DFT results

[DFT-r2SCAN] MgZr4N5 in I4/m, interstitial Si: ΔM_tot of the cell on adding one Si atom = 0.00 μB
[DFT-r2SCAN] Nb3SiC in Cmcm, interstitial Si: ΔM_tot of the cell on adding one Si atom = 0.00 μB
[DFT-r2SCAN] Hf₃C₂N in P3̄m1, Si at an interstitial site: ΔM_tot of the cell on adding one Si atom = 0.00 μB